Computed values

| Compound | Space group | Case | Theory | Remark | Result |
|---|---|---|---|---|---|
| cubic MgY2Al | No. 225 | - | WC | - | near-Fermi-level density of states (DOS, window half-width ≈ 0.2 eV) 0.587 states/eV per atom; avg. Fermi velocity vF 3.397 10⁵ m/s |
| trigonal ordered Hf0.5Zr0.25Ti0.25N | No. 156 | - | HSE06 | - | near-Fermi-level density of states (DOS, window half-width ≈ 0.2 eV) 0.258 states/eV per atom |
| tetragonal LaAgMgIn4 | No. 123 | - | SOGGA | - | near-Fermi-level density of states (DOS, window half-width ≈ 0.2 eV) 0.423 states/eV per atom |
| trigonal CdSb2 | No. 164 | - | OFR2 | - | near-Fermi-level density of states (DOS, window half-width ≈ 0.2 eV) 0.415 states/eV per atom; avg. Fermi velocity vF 8.495 10⁵ m/s |
| hexagonal Zr2CAs | No. 194 | - | HSE06 | - | near-Fermi-level density of states (DOS, window half-width ≈ 0.2 eV) 0.411 states/eV per atom |
| GeSi6C | R3m | - | AM05 | - | near-Fermi-level density of states (DOS, window half-width ≈ 0.2 eV) 0.049 states/eV per atom |
| cubic Ti3Ir | No. 225 | - | HSE06 | doubtful: the cells may be in different spin or electronic states, so their differences needn't come from the stated change | near-Fermi-level density of states (DOS, window half-width ≈ 0.2 eV) 1.184 states/eV per atom; avg. Fermi velocity vF 3.602 10⁵ m/s |
| tetragonal RhAu2Zn3 | No. 123 | on the lattice of RhNi2Zn3 | r²SCAN | - | near-Fermi-level density of states (DOS, window half-width ≈ 0.2 eV) 0.270 states/eV per atom; Drude plasma energy ħω_p averaged over directions 7.374 eV; intraband plasma energy for polarisation parallel to the basal plane 7.623 eV; free-carrier plasma energy in the c direction 6.849 eV; orientation-averaged ρλ product 9.157 10⁻¹⁶ Ω m²; ρ0λ within the basal plane 8.814 10⁻¹⁶ Ω m² |
| tetragonal TaPd2Al | No. 123 | +2% biaxial strain in the (001) plane, other dimensions held | HISS+SOC | - | near-Fermi-level density of states (DOS, window half-width ≈ 0.2 eV) 0.505 states/eV per atom; avg. Fermi velocity vF 6.153 10⁵ m/s; total energy per atom referenced to zero strain 14.63 meV atom⁻¹; avg. in-plane stress (+ = tension) 7.709 GPa |
| rhombohedral Ti2GaN | No. 160 | - | LDA | - | near-Fermi-level density of states (DOS, window half-width ≈ 0.2 eV) 0.479 states/eV per atom; avg. Fermi velocity vF 3.201 10⁵ m/s |
| trigonal Sc2TiN3 | No. 164 | - | rMS-RPBEl | - | near-Fermi-level density of states (DOS, window half-width ≈ 0.2 eV) 0.223 states/eV per atom |
| Sc4PSe3 | Pm-3m | - | WC | doubtful | near-Fermi-level density of states (DOS, window half-width ≈ 0.2 eV) 0.473 states/eV per atom |
| orthorhombic Ga | No. 63 | - | rev-vdW-DF2 | - | near-Fermi-level density of states (DOS, window half-width ≈ 0.2 eV) 0.384 states/eV per atom; avg. Fermi velocity vF 13.35 10⁵ m/s |
| cubic PtSi2 | No. 225 | - | r²SCAN | - | near-Fermi-level density of states (DOS, window half-width ≈ 0.2 eV) 0.223 states/eV per atom |
| WPd4 | I4/mmm | - | LDA (VWN) | doubtful | near-Fermi-level density of states (DOS, window half-width ≈ 0.2 eV) 1.019 states/eV per atom |
| orthorhombic TaIr2B4 | No. 71 | - | WC | - | near-Fermi-level density of states (DOS, window half-width ≈ 0.2 eV) 0.185 states/eV per atom |
| tetragonal RhRu2Al3 | No. 123 | - | HSE06 | - | near-Fermi-level density of states (DOS, window half-width ≈ 0.2 eV) 0.363 states/eV per atom |
| orthorhombic VPt5 | No. 65 | - | rev-vdW-DF2 | - | near-Fermi-level density of states (DOS, window half-width ≈ 0.2 eV) 1.170 states/eV per atom; spin polarization ratio near the Fermi energy 21.69 %; largest local spin magnetic moment μ_spin 0.697 μ_B |
| TaZr3C2N2 | P-6m2 | - | LDA | - | near-Fermi-level density of states (DOS, window half-width ≈ 0.2 eV) 0.367 states/eV per atom |
| tetragonal V2Te | No. 129 | - | rVV10 | - | near-Fermi-level density of states (DOS, window half-width ≈ 0.2 eV) 0.910 states/eV per atom |
| cubic MgHf3N4 | No. 221 | +2.4% shear strain between [001] and [110] | LDA | - | near-Fermi-level density of states (DOS, window half-width ≈ 0.2 eV) 0.147 states/eV per atom; total energy per atom referenced to zero strain 3.413 meV atom⁻¹; shear stress component 4.223 GPa |
| tetragonal Ti2PtIn | No. 123 | - | WC | - | near-Fermi-level density of states (DOS, window half-width ≈ 0.2 eV) 1.108 states/eV per atom; avg. Fermi velocity vF 3.444 10⁵ m/s |
| BiGaSeTe2 | R-3m | - | rVV10 | - | near-Fermi-level density of states (DOS, window half-width ≈ 0.2 eV) 0.154 states/eV per atom |
| PdCu4As | F-43m | - | SCAN | - | near-Fermi-level density of states (DOS, window half-width ≈ 0.2 eV) 0.404 states/eV per atom |